{"formula": "RaSn₂O₂(OH)₂", "sg": "P2₁/m", "xc": "r2SCAN+rVV10", "b-axis hole mass mh,b [m_0]": 1.4, "hole effective mass at 3° from the a* axis [m_0]": 1.6, "hole effective mass mh* at 3° from [001] [m_0]": 5.9}
{"formula": "MgZr2Ga9", "sg": "P4/mmm", "xc": "r²SCAN", "theoretical density [g/cm3]": 6.70}
{"formula": "TlGdW₂O₈", "sg": "C2/c", "xc": "r²SCAN", "magnitude of ms(Gd) with SOC [Bohr magnetons]": 6.85}
{"formula": "WO(P₂O₇)", "sg": "C2/m", "xc": "r2SCAN+SOC", "r2SCAN gap with SOC [eV]": 2.52}